optB88-vdW//rev-vdW-DF2 run on the reaction Ir(C2H4)* → Ir* + C2H4* on Ir(111) precovered with 3.9 CO per nm², 1.03 nm² cell (remark: this method puts whole depositions too far uphill) finished: reaction energy with each species adsorbed separately = 1.08 eV
PBE0-D3(BJ)//ωB97X-D3(BJ) run on the gas-phase dissociation GeCl2(OH2) → GeCl2 + H2O (remark: not checked against measurements) finished: D_0 = 0.55 eV
PBEsol (partly with r²SCAN force constants) + T-matrix and Boltzmann transport run on monoclinic HfO2, carbon-on-hafnium substitution, charge -4, C relaxed off the site, like an interstitial beside a vacancy, no free-carrier scattering, 1e20 defects/cm³, 300 K, relaxation-time approximation (remark: the same calculation in r2SCAN missed its lab check on dopants that give free carriers; the defect's scattering is probably a little low; the host's anharmonic force constants fit less well than usual) finished: upper cutoff frequency for 50% of the cumulative phonon thermal conductivity = 2.0 THz, phonon MFP Λ at κ_cum/κL = 50% = 27 nm
optB88-vdW on rev-vdW-DF2 geometries run on clean Ru(0001) single-crystal surface, ordered monolayer of the sulfonic acid C8H18O3S (R-SO3H → RSO3* + ½ H2, R = octyl), 3.17 molecules per nm², 1 per cell (remark: not checked against measurements; noisy by about 0.05 eV) finished: bare-substrate work function = 5.32 eV
HSE06 run on substitutional germanium (Ge_Ga) with additional hydrogen near the a-HfO2/a-InGa3Zn2O8 heterointerface, 3.3 Å into the amorphous InGa3Zn2O8 from interface 1 (remark: one site in one model; includes a wider rearrangement of the stack; not checked against measurements) finished: energy gain on capture of a free H atom (positive if bound), Fermi level at the a-InGa3Zn2O8 valence band maximum = 5.63 eV, hydrogen binding energy (positive when bound, relative to the free atom) for a midgap Fermi level in amorphous InGa3Zn2O8 = 4.20 eV, H binding energy with EF at the conduction band edge of a-InGa3Zn2O8 (free-atom reference, positive = bound) = 2.77 eV
ωB97M-V//r²SCAN+rVV10 run on pyridine adsorbed on amorphous SiO2 with 4.1 Si-CH3 per nm², coverage 0.69 per nm², intact (remark: not checked against measurements; one small patch, and a learned potential made the glass) finished: Ead (negative values indicate attraction to the surface) = -0.72 eV
ωB97M-V//ωB97X-D3(BJ) run on gas-phase dissociative electron attachment e⁻ + AlMe2(OtBu) → AlMe(OtBu)⁻ + CH3 (remark: not checked against measurements) finished: 0 K thermochemical threshold energy = 2.51 eV
rev-vdW-DF2 run on interstitial iron within the layer of free-standing single-layer 2H-WS2 (remark: the same atoms are lower as another defect; not checked against measurements) finished: neutral defect formation energy referenced to bcc Fe = 5.57 eV
ωB97X-D3(BJ) run on gaseous SnF2⁻, doublet, anion of: tin difluoride finished: Hirshfeld atomic charge of Sn = -0.17 e, net charge on each F atom from Hirshfeld population analysis = -0.42 e, Hirshfeld spin density on Sn = 0.92, Hirshfeld spin on each F = 0.04
PBEsol run on theta-TaN, silicon-on-nitrogen substitution (remark: not checked against measurements) finished: relaxation volume = 11.8 Å^3, slope of the defect formation energy versus biaxial strain in the (001) plane (tensile positive) = -410 meV/%, slope of defect formation energy vs. axial tensile strain, uniaxial stress in the [100] direction = -145 meV/%
ωB97M-V without VV10//ωB97X-D3(BJ) run on gaseous Cr(PF3), name: (trifluorophosphine)chromium finished: net dipole moment = 1.17 D
transition-state theory on r²SCAN+rVV10 run on bare TiN(100), MoOF4 adsorbed on a full inhibitor layer of bis(dimethylamino)dimethylsilane (bound by SiMe2(NMe2)2 → SiC4H12N* + C2H6N*; 1.1 per nm²), 1.78 nm² cell, gas at 10 Pa (remark: not checked against measurements; its electronic state is in doubt; with estimated vibrations) finished: log₁₀ of the equilibrium fractional surface coverage of the undissociated molecule at 400 °C, reactions excluded = 0.0